DFT results

Si₂Ge≡Si• defect at the SiO2/Si0.75Ge0.25(110) interface, Si0.75Ge0.25 pseudomorphic to Si, 0.8 Å into the Si0.75Ge0.25 from interface 2, total charge 0, reaction: Si-H → bare Si + H in a nearby bond by r2SCAN (remark: one path at one site in one model; more than one step, with one saddle converged; the products have a lower arrangement; only H's modes are counted; the same calculation in HSE06 missed its lab check) → ZPE correction to the forward barrier (H) -0.070 eV, ΔE_ZPE‡ (forward, D) -0.049 eV, zero-point contribution to the barrier of the back reaction with hydrogen -0.057 eV, ZPE correction to the reverse activation energy (D) -0.041 eV, ΔZPE of reaction for H -0.012 eV, ZPE correction to ΔE_rxn with D in place of H -0.009 eV
Si DB with Si_2O backbonding near the HfO2/Si(001) interface, 0.4 Å into the Si from interface 1, the upper (001) face of Si against HfO2, total charge +1, reaction: Si-H → bare Si + H in a nearby bond by r2SCAN (remark: one path at one site in one model; only H's modes are counted; the same calculation in HSE06 missed its lab check) → ZPE correction to the forward barrier (H) -0.072 eV, ΔE_ZPE‡ (forward, D) -0.051 eV, zero-point contribution to the barrier of the back reaction with hydrogen -0.055 eV, ZPE correction to the reverse activation energy (D) -0.039 eV, ΔZPE of reaction for H -0.017 eV, ZPE correction to ΔE_rxn with D in place of H -0.012 eV